First-principles data

With r²SCAN, we obtain for a Zn atom (bonded to 4 O; to 5 O without the defect; 3.79 Å from the defect) at an O vacancy holding one H (charge -1; as H on metal; the missing O was bonded to 2 In and 1 Ga; nearest metals In at 1.4 Å, In at 2.1 Å, Ga at 2.7 Å, Ga at 3.2 Å and Zn at 3.2 Å) in low-density a-InGaZnO4 model with ρ = 5.53 g·cm⁻³ (remark: not checked against measurements; a learned potential made the glass; it may ionize in a larger cell; metals trap two of the electrons, and in HSE06 such forms are almost never as stable as charge +1; without the cell's charged background, about 0.2 eV higher per unit of positive charge; with the core hole its sign may differ) a Zn 1s BE shift (initial state only) vs. mean Zn BE of the defect-free film of 0.25 eV and a defect-induced initial-state shift in the Zn 1s binding energy of the same atom of 0.31 eV.